Calculated properties

BaPtS (No. 194) was studied in PBEsol, where its calculated band gap equals 0.0 eV.
Within evGW0@PBEsol, rhombohedral Ba2BiSbO6 is found to have a calculated band gap of 3.0 eV.
Cr3Ge (No. 223) (-3% biaxial strain in the (111) plane) was studied in WC, where its calculated band gap equals 0.0 eV. In the lab, unstrained Cr3Ge (A15, Pm-3n) shows a band gap of 0 eV (a metal, no gap).
Within GW (G₀W₀@r2SCAN), Ba2Sr2P2O (No. 139) (-1% biaxial strain in the (001) plane) is found to have a calculated band gap of 1.5 eV.
Within HSE06, Cd3HgSn4S4 (Cm) (+1% uniaxial strain along [001]) is found to have a calculated band gap of 0.0 eV.
Within HSE06, Ta2CuAl5 (P4/mmm) is found to have a calculated band gap of 0.0 eV.
Bi2In2S5O (No. 1) was studied in GW (G₀W₀@r2SCAN), where its calculated band gap equals 2.0 eV.
Within r2SCAN+D3(BJ), CsNO2 (cesium nitrite) (No. 44) is found to have a calculated band gap of 2.9 eV.
Within evGW0@PBEsol, AgBSeS (No. 9) is found to have a calculated band gap of 2.5 eV.
Within HSE06, GeMoO4 (No. 109) (remark: doubtful) is found to have a calculated band gap of 0.5 eV.
Ca2Mg4Pd3Pt (No. 38) was studied in r2SCAN+SOC, where its calculated band gap equals 0.0 eV.
ScCu4Cd (No. 216) (-1.2% biaxial strain in the (110) plane) was studied in PBEsol, where its calculated band gap equals 0.0 eV.